optB86b-vdW gives a bilayer of WSiGeN4 (N-Si-N-W-N-Ge-N from the bottom) on WSi2N4 in AbBcBbA BaAcAaB stacking (sites lettered from the bottom, anions in capitals, strained to a common lattice) (remark: not checked against measurements) an interlayer spacing d (between the facing atomic planes) of 2.867 Å, an electrostatic potential jump from the vacuum below to the vacuum above of -542.9 mV, an in-plane rigid-layer mode frequency of 20.9 cm⁻¹ and a LB mode frequency (rigid-layer approximation) of 28.3 cm⁻¹.
rev-vdW-DF2//r2SCAN+rVV10 gives the reaction N-AlMeCl* + N2H4 → N-AlCl(NHNH2)* + CH4 (co-reactant's ligand exchange; following N-H* + AlMe2Cl → N-AlMeCl* + CH4; the grafted Al is bonded to one N and two NH2 of the surface) on β-Si3N4(0001) with NH2 at 6.0 × 10¹⁴ cm⁻² and NH at 6.0 × 10¹⁴ cm⁻² (1.50 nm² cell) (remark: not checked against measurements) an initial-state adsorption energy ΔE_ads (negative if energetically favourable) of -0.53 eV, a final-state energy with the by-product desorbed, referenced to the isolated reactants of -0.69 eV, a reaction energy ΔE at the best site sampled, with reactants and products at infinite separation of -1.06 eV, a relative energy of the adsorbed product state before desorption (separated reactants = 0) of -0.84 eV and a gaseous product desorption energy of 0.15 eV.
ωB97X-D3(BJ) gives the gas-phase ligand exchange Sn(C2H5)Cl + Zn(C2H5)2 → Sn(C2H5)2 + Zn(C2H5)Cl a r(Sn–C) for the bond formed in the first product of 2.18 Å, a BO_Mayer(Sn–C) of the new bond in product 1 of 0.98, a Hirshfeld charge q(Sn) in the first product of 0.32 e, a distance between the newly bonded Zn and Cl atoms in the second product of 2.11 Å, a Mayer bond order (MBO) of the newly formed Zn–Cl bond in the second product of 1.02 and a partial atomic charge of zinc in the second product (Hirshfeld method) of 0.50 e.
r2SCAN on r2SCAN+rVV10 geometries gives intact adsorbed NH3 on clean Ge(100)-p(2×2) with buckled dimers (coverage 0.78 per nm²) an adsorbate-induced vacuum level shift relative to the adsorbate-free surface of -0.72 eV.
HSE06 gives the (Fe_Ga–S_N) defect complex in hexagonal gallium mononitride (charge +1, spin 5/2, about C3v symmetry, nucleus: S with 3 Ga at 2.26 Å and 1 Fe at 2.29 Å, part of the defect, 2.29 Å from the atom with the most spin) (remark: the isotropic part lacks core polarization) an isotropic hyperfine parameter a for ³³S of 11.9 MHz and a b(³³S) [A∥ = a + 2b] of 2.05 MHz.
r2SCAN-D4//rev-vdW-DF2 gives solid C3H12BN (SMILES [BH3-][NH2+]CCC) (molecular crystal, space group P21/c, 4 formula units per primitive cell) (remark: the same calculation in rev-vdW-DF2 missed its lab check on differences between like compounds; melting and decomposition are ignored) a log10 VP (Pa, 25 °C) of -0.7, a log10 VP (Pa, 75 °C) of 1.5, a log10 VP (Pa, 125 °C) of 3.1, a log10 VP (Pa, 175 °C) of 4.4 and a T_sub(P_vap = 1 Torr) of 366 K.
r2SCAN+rVV10//rev-vdW-DF2 gives the SiH3CH3* → SiH2CH3* + H* step on Si-terminated NbSi2(10-12) at a CH3O precoverage of 7.8 nm⁻² (1.53 nm² cell) (remark: the same calculation in rev-vdW-DF2 missed its lab check on clean surfaces' barriers; the surface itself rearranges; an adsorbed state may be short-lived; the layer rearranges into a higher form than its reference, and a lower one may exist; the barrier may be far too high, as the top wasn't joined to the reactant; no saddle, as the path falls straight to the products) a ΔE_max of the proposed path vs. adsorbed reactant of 1.22 eV and a maximum energy along the proposed path relative to the separately adsorbed products of 0.86 eV.
PBE0-D3(BJ)//ωB97X-D3(BJ) gives the entrance-channel complex of the gas-phase MoO2F2 + SiH(CH3)3 → MoH(O)2F + SiF(CH3)3 exchange reaction (singlet) (remark: not checked against measurements) a relative enthalpy at 298 K (vs. separated reactants) of -20.4 kJ/mol.
PBEsol ΔSCF on r2SCAN+rVV10 geometries gives an F atom (bonded to P of the surface; one of 2 alike) of reacted NF3 (split into N (on In and P), 2 × F (on P) and F (on In)) on InP(110) (clean surface) (coverage 0.68 per nm²) (remark: its lab check passed, but had no case like this; other products may be lower) a binding energy E_b of the fluorine 1s level with respect to the vacuum level of the surface without adsorbates (calibrated to one measured line) of 690.87 eV.
HSE06 gives C on O's site next to Ti on Hf's site in monoclinic HfO2 (P21/c) (charge -1, spin 1/2, on the O site with 4 Hf at a mean 2.20 Å, about C1 symmetry, nucleus: Hf with 6 O at 2.03 to 2.28 Å and 1 C at 2.25 Å, 2.25 Å from the atom with the most spin) (remark: hardly checked against measurements for such a metal; this charge is never the stable one; the isotropic part lacks core polarization) an isotropic hyperfine coupling constant of ¹⁷⁷Hf of 30.1 MHz and a ¹⁷⁷Hf dipolar HFC A_dip (A∥ = A_iso + 2A_dip) of 4.43 MHz.
PBEsol predicts that wurtzite AlN with As on 8.33% of the anion sites (stress-free, Al48N44As4 cell, uniform polarization reversal through the layered hexagonal structure) (remark: the same calculation in r2SCAN+rVV10 missed its lab check; real films switch at far lower fields) has an E_c,int from the path's maximum slope, forward direction of 58.3 MV/cm and an intrinsic switching field from the maximum slope of the energy path, backward of 58.8 MV/cm.
HSE06 predicts that the (C_O–Ge_Si) defect complex in low quartz (silicon(IV) oxide) (in its lowest form at each charge) (remark: not checked against measurements) has a V_rel (q = 0) of 14.5 Å³.